[PBEsol] HfZrO₄ (HZO) (space group I4₁/a): mean electron effective mass = 0.80 electron masses
[LDA] TlKCl₂ (space group P3̄m1): mean electron effective mass = 0.40 electron masses
[r2SCAN+D3(BJ)] In3Ga2AlSb6 (space group C2): mean electron effective mass = 0.03 electron masses
[r²SCAN] AlLuLa₂O₆ (space group C2/m): mean electron effective mass = 1.06 electron masses
[rev-vdW-DF2] Mo₃WO₁₂ (space group Pm), +3.6% shear strain between [100] and [001]: mean electron effective mass = 0.88 electron masses
[RPBE] AlInSc₂O₆ (space group R3): mean electron effective mass = 0.46 electron masses
[PBEsol] AlYN₂ (space group P4/mmm): mean electron effective mass = 0.10 electron masses
[PBEsol+D3(BJ)] AlGaIn₂O₆ (space group P6̄m2), +1.6% uniaxial strain along [0001], other dimensions held: mean electron effective mass = 0.20 electron masses
[SCAN] KCsCl₂ (space group Cmcm), on the lattice of CsAgCl2: mean electron effective mass = 0.78 electron masses
[PBE] CsH2AsO4 (space group P21/m), +1% uniaxial strain along [100], other dimensions held: mean electron effective mass = 0.56 electron masses
[r²SCAN] FeLa₃O₆ (space group P3m1): mean electron effective mass = 6.71 electron masses
[LDA] ZnMg₅Se₆ (space group Cmmm) (remark: doubtful): mean electron effective mass = 0.18 electron masses
[mBJ] ZnCd₄Se₅ (space group I4̄m2), +1.6% uniaxial strain along [001]: mean electron effective mass = 0.17 electron masses
[LDA] RbBe2BO3F2 (space group R32), -3% uniaxial strain along [0001]: mean electron effective mass = 0.54 electron masses
[rev-vdW-DF2] YNbO₄ (yttrium niobate) (space group P2₁), -3% biaxial strain in the (001) plane: mean electron effective mass = 1.67 electron masses
[PBEsol] Al₂BiLuO₆ (space group P4/mmm): mean electron effective mass = 0.41 electron masses